Calculated properties

- Mo2SiTeSe5 (space group P2): DFT-HSE06 theoretical bandgap 1.8 eV
- rhombohedral DyScSb2 (space group No. 166): DFT-r2SCAN minimum over directions of the r2SCAN phonon-limited resistivity ρ at 300 K 18.85 micro-ohm cm, r2SCAN electrical resistivity anisotropy ratio (max/min) 1.02, r2SCAN electron-phonon resistivity at 77 K in the Ziman approximation 2.95 micro-ohm cm, phonon-limited temperature coefficient of resistivity α (r2SCAN, 300 K) 0.362 % per K, Drude relaxation time at 300 K (r2SCAN) 40.7 fs, r2SCAN plasma frequency 2.51 eV
- orthorhombic KInSb4 (space group No. 43): DFT-HSE06 theoretical bandgap 0.6 eV
- triclinic Li18ZnNi3Mn4(CO3)8F18 (space group No. 2): DFT-r2SCAN density 3.45 g/cm3, E_compound − E_competing phases 33 meV/atom, cohesion energy 4.96 eV/atom
- tetragonal MgS (space group No. 136), temperature: 300: Boltzmann equation in r2SCAN isotropic average of the lattice thermal conductivity at 300 K at the r2SCAN level 21.0 W/m·K, lattice contribution to the thermal conductivity along the least conducting axis at 300 K, calculated by solving the BTE with the r²SCAN functional 18.39 W/m·K, ratio of κL in the most conductive direction to that in the least conductive at 300 K (Boltzmann transport, r²SCAN) 1.42, average phonon broadening relative to mode frequency at 300 K from the BTE with the r2SCAN functional 0.89 %, Wigner coherence term as a fraction of the total lattice thermal conductivity at 300 K (r2SCAN, Boltzmann transport) 0.78 %
- SiO2 (space group C2/m): DFT-r2SCAN formation energy -2.7 eV/atom; vs experimental value: SiO2 (phase not stated): formation enthalpy = -910.9 kJ/mol, or -3.147 eV/atom (298.15 K, solid)
- hexagonal Rh3Sn2Bi (space group No. 183): DFT-r2SCAN magnetic moment 0.0 Bohr magnetons per atom
- hexagonal Pr2O2S (space group No. 194): r2SCAN+rVV10 bulk modulus B 115 GPa
- orthorhombic BaFe2S3 (space group No. 26): DFT-r2SCAN bulk modulus B 41 GPa
- orthorhombic YTcRu (space group No. 63): DFT-r2SCAN magnetic moment 0.0 Bohr magnetons per atom
- As3Te4 (space group R-3m): DFT-r2SCAN spin polarization of the current (negative for minority spin) 0.00 %, smallest principal plasma frequency 5.82 eV, highest Drude plasma frequency along any direction 7.13 eV, ρλ product 11.8 10⁻¹⁶ Ω m², ρλ along the best axis 10.8 10⁻¹⁶ Ω m², resistivity–mean free path product along the least favorable axis 14.5 10⁻¹⁶ Ω m²
- orthorhombic BaFe2OS2 (space group No. 59): Meep, on r2SCAN with the gap of HSE06 wire-grid polarizer extinction ratio at 193 nm 21.4 dB, pass-axis transmittance of the wire grid at 193 nm 36 %
- orthorhombic Tm3S4(102) surface (space group No. 47): r2SCAN+rVV10 surface energy γ 1.0 J m⁻²
- Ti3VRu (space group R3m): DFT-r2SCAN vF (rms) 2.39 10⁵ m/s, ħω_p,a 2.80 eV, ωp (E ∥ b) 2.80 eV, plasma frequency for light polarized along c 2.08 eV
- tetragonal ZnGaAlGeN4 (space group No. 82), temperature: 600, bands: hse06, doping: 21: Boltzmann transport at a constant relaxation time (r2SCAN's bands fitted to HSE06's, with spin-orbit coupling) doping-optimized n-type power factor at 600 K for a 10 fs scattering time 5.5 μW/(cm K²), peak thermoelectric power factor (PF) for electrons along the most favorable axis at 600 K with a constant relaxation time of 10 fs 5.5 μW/(cm K²), best-to-worst-axis S²σ ratio at 600 K, at the electron concentration that maximises the best-axis S²σ 1.0, Seebeck coefficient at 600 K and a hole concentration of 10²¹ cm⁻³ in the constant relaxation time approximation 196 uV/K, inertial (conductivity) effective mass at 10²¹ holes/cm³ and 600 K 1.31 m₀, Nv*K* (p = 10²¹ cm⁻³, T = 600 K) 6.6
- tetragonal AgMg4V3O12 (space group No. 122): DFT-r2SCAN atomic volume 11 Å³ per atom
- monoclinic CaSc2S4 (space group No. 10), temperature: 300, grain: 20: Boltzmann equation in PET-MAD, on a structure that the potential relaxed and DFT didn't orientationally averaged κph at T = 300 K from the BTE with MLIP force constants 6.75 W/m·K, lattice contribution to the thermal conductivity at 300 K, maximum over all directions (Boltzmann transport, machine-learnt potential) 8.63 W/m·K, lattice thermal conductivity along the least conductive direction at 300 K (BTE, machine-learned potential) 4.27 W/m·K, ratio of κL along the most conductive direction to that along the least conductive at 300 K (Boltzmann transport, ML interatomic potential) 2.02, average isotopically pure lattice thermal conductivity at 300 K (BTE, machine-learning potential) 6.82 W/m·K, MLIP-BTE average phonon linewidth normalized by frequency at 300 K 1.11 %
- triclinic Hg2Mo2O7 (space group No. 2): DFT-r2SCAN magnetic moment 0.0 Bohr magnetons per atom
- orthorhombic SbTeI (space group No. 62): optB86b-vdW magnetic moment 0.0 Bohr magnetons per atom
- monoclinic Ti4Be5Si3 (space group No. 3): DFT-r2SCAN bulk modulus B 155 GPa
- monoclinic Si13As9 (space group No. 10): DFT-r2SCAN density 2.98 g/cm3, E_compound − E_competing phases 30 meV/atom, cohesion energy 4.00 eV/atom
- triclinic Cs6Cd6Te11 (space group No. 1), gap: HSE06, wavelength: 589, thickness: 500: r2SCAN+rVV10 with independent particles and HSE06's gap, at long wavelengths zero-frequency birefringence at the independent-particle level 0.247
- W2TeSe3 (space group P-6m2): r2SCAN with independent particles and HSE06's gap variation of the optical absorption onset with polarisation 0.60 eV, electronic contribution to the relative permittivity at the independent-particle level 11.44, photovoltaic efficiency limit for an absorber thickness of 500 nm 20.5 %, optical absorption coefficient α at 589 nm 5.16 per μm
- orthorhombic Zr2O (space group No. 58), spin-orbit: if heavy: phonons alone in r2SCAN, at 300 K ρph(300 K) from r2SCAN with any SOC correction 34.88 micro-ohm cm, electronic mean free path ℓ at T = 300 K from r²SCAN, with any spin–orbit coupling correction included 6.6 nm
- hexagonal KMgPO4 (space group No. 173): DFT-PBEsol maximum longitudinal piezoelectric stress coefficient 0.63 C/m2, highest longitudinal piezoelectric charge constant 11.9 pC/N, g33,max 169.1 mV m/N, max. piezoelectric shear coefficient d_shear 11.1 pC/N, hydrostatic charge constant (dh) 8.2 pC/N, maximum thickness-extensional electromechanical coupling k_t² 9.6 %
- LiBaN (space group Pnma), temperature: 300: Boltzmann equation in the hybrid HSE06 HSE06-BTE ⟨κl⟩ at 300 K 2.79 W/m·K, phonon thermal conductivity κph in the direction where it is lowest, from the Boltzmann equation with HSE06 at 300 K 1.67 W/m·K, ratio of maximum to minimum directional lattice thermal conductivity at 300 K from the Boltzmann transport equation with HSE06 2.91, avg. phonon linewidth/frequency (300 K, BTE, HSE06) 6.00 %, off-diagonal share of the lattice thermal conductivity at 300 K in an HSE06 BTE calculation 13.00 %
- monoclinic Si3O6At (space group No. 12): r2SCAN+rVV10 density 3.89 g/cm3, E_compound − E_competing phases 40 meV/atom
- rhombohedral BiCuTeSe (space group No. 160): DFT-PBEsol rigidity modulus 18 GPa, elastic modulus (E) 48 GPa
- GeS (space group Cmc21): r2SCAN+D4 theoretical bandgap 0.7 eV; vs experimental value: GeS (orthorhombic, Pnma): band gap = 1.65 eV (direct)
- Na2CaTa2Nb2O8 (space group Pbcm): DFT-HSE06 theoretical lowest direct bandgap 2.45 eV
- hexagonal Y3Zn2Al2Si4(0001) surface (space group No. 194): DFT-r2SCAN work function 4.2 eV
- Li2CdTe2 (space group P3m1), (0001) surface: r2SCAN+rVV10 surface energy γ 0.3 J m⁻²